| formula | space group | case | functional | remark | result | expt. |
|---|---|---|---|---|---|---|
| PbAl2ZrO6 | Amm2 | - | CAM-B3LYP | - | threshold energy for strong absorption (10 per micrometer) 8.471 eV; spectral reflectance at 589 nm 9.300 %; real part of the complex refractive index at 589 nm 1.877; extinction coefficient k at 589 nm 0.000; real part of the complex refractive index at 193 nm 2.105; extinction coefficient k at 193 nm 0.000 | - |
| Mn3ZnSeTe3 | P3m1 | - | r2SCAN | - | threshold energy for strong absorption (10 per micrometer) 2.894 eV; spectral reflectance at 589 nm 23.53 %; real part of the complex refractive index at 589 nm 2.881; extinction coefficient k at 589 nm 0.085; real part of the complex refractive index at 193 nm 1.693; extinction coefficient k at 193 nm 1.854 | - |
| SiO2 | P6322 | -1.6% [11-20] uniaxial strain | PBEsol | - | threshold energy for strong absorption (10 per micrometer) 7.712 eV; spectral reflectance at 589 nm 4.093 %; real part of the complex refractive index at 589 nm 1.507; extinction coefficient k at 589 nm 0.000; real part of the complex refractive index at 193 nm 1.681; extinction coefficient k at 193 nm 0.003 | unstrained SiO2 (amorphous): refractive index = 1.46 (infrared) |
| Ba2CdPBi | Cmc21 | - | HSE06 | - | threshold energy for strong absorption (10 per micrometer) 1.938 eV; spectral reflectance at 589 nm 41.30 %; real part of the complex refractive index at 589 nm 4.434; extinction coefficient k at 589 nm 0.827; real part of the complex refractive index at 193 nm 1.196; extinction coefficient k at 193 nm 1.887 | - |
| M'-LuTaO4 | P2/c | +0.75% biaxial strain in the (010) plane | r2SCAN | - | threshold energy for strong absorption (10 per micrometer) 5.053 eV; spectral reflectance at 589 nm 14.08 %; real part of the complex refractive index at 589 nm 2.201; extinction coefficient k at 589 nm 0.000; real part of the complex refractive index at 193 nm 2.474; extinction coefficient k at 193 nm 0.960 | - |
| In4Al2Sb3As3 | P-4m2 | under biaxial strain of +2.4% in the (001) plane, other dimensions fixed | M08-HX | - | threshold energy for strong absorption (10 per micrometer) 3.223 eV; spectral reflectance at 589 nm 24.44 %; real part of the complex refractive index at 589 nm 2.955; real part of the complex refractive index at 193 nm 3.257; extinction coefficient k at 193 nm 3.196 | - |
| As2S3 | P21/m | on the lattice of Sb2S3 | r2SCAN+D4 | doubtful | threshold energy for strong absorption (10 per micrometer) 1.164 eV | - |
| ZnSnSSe | P63mc | - | HSE06 | - | threshold energy for strong absorption (10 per micrometer) 2.353 eV; spectral reflectance at 589 nm 27.38 %; real part of the complex refractive index at 589 nm 3.173; extinction coefficient k at 589 nm 0.250; real part of the complex refractive index at 193 nm 1.951; extinction coefficient k at 193 nm 1.889 | - |